First-principles data

Y2Ni3MnGe4 in P-4m2, no. 115, (001) plane strained biaxially by -0.8%
functional: MACE-MPA-0 (machine-learned potential)
mean atomic volume: 16.5 Å³/atom

Zn3N2 in R-3c, no. 167
functional: DFT (r2SCAN)
remark: doubtful
mean atomic volume: 11.3 Å³/atom

AuRhGeS4 in Imma, no. 74, -2.25% (100) biaxial strain, out-of-plane dimension fixed
functional: DFT-PBEsol
remark: doubtful: two programs disagree under PBEsol
E_strained − E_unstrained: 15.67 meV per atom

Be2Zn3S3Te2 in R3m, no. 160
functional: hybrid DFT (HSE06)
calculated band-gap energy: 1.50 eV

YScN2 in C2/m, no. 12, [010] axis strained uniaxially by -4.5%
functional: DFT (r2SCAN)
longest Y bond length in the first coordination shell: 2.440 angstrom
avg. transverse strain εT: 0.910 %

Ta8Ru3Zn in P4/mmm, no. 123, at a pressure of 8 GPa
functional: hybrid DFT (HSE06)
mean atomic volume: 16.0 Å³/atom

LaPd5 in F-43m, no. 216, at the lattice parameters of LaCu5
functional: hybrid DFT (HSE06)
νH: 0.388
longitudinal sound speed in the polycrystalline material: 5.173 km/s
transverse acoustic velocity vT in polycrystalline form: 2.213 km/s
Debye characteristic temperature from elastic data: 296.9 K

Y2CoRu2 in Immm, no. 71
functional: DFT (r2SCAN)
mean atomic volume: 19.5 Å³/atom

MnFe3Te4 in P-42m, no. 111
functional: DFT-PBEsol
softest optical mode frequency at q = 0 (negative if unstable): -34.04 cm⁻¹

Ag3AlF8 in C222, -1% uniaxial strain along [100]
functional: DFT-PBEsol
mean atomic volume: 15.3 Å³/atom

Sr2RhFeSi2 in P-4m2, no. 115
functional: SevenNet-l3i5 (machine-learned potential)
bulk elastic modulus: 12 GPa

Lu4ScAl5 in P4/mmm, no. 123
functional: DFT (r2SCAN)
density of states within about 0.2 eV of the Fermi energy: 0.382 states/eV per atom

L12 Pt3Sn in Pm-3m, +2% uniaxial strain along [111], other dimensions held
functional: hybrid DFT (HSE06)
density of states within about 0.2 eV of the Fermi energy: 0.222 states/eV per atom
average electron speed at the Fermi level: 3.784 10⁵ m/s
E_strained − E_unstrained: 6.606 meV per atom
σ (uniaxial, tension positive): 6.334 GPa

güggenite (MgCu2O3), [100] axis strained uniaxially by -1%
functional: DFT (r2SCAN)
longest Cu bond length in the first coordination shell: 2.001 angstrom
avg. transverse strain εT: 0.424 %

In3ScO6 in R-3, no. 148
functional: DFT-PBEsol
ε(0): 14.2

Sc5Co4Pd in P4/mmm, -3% biaxial strain in the (001) plane
functional: N12
density of states within about 0.2 eV of the Fermi energy: 0.411 states/eV per atom
mean in-plane stress σ∥ (positive = tensile): -6.907 GPa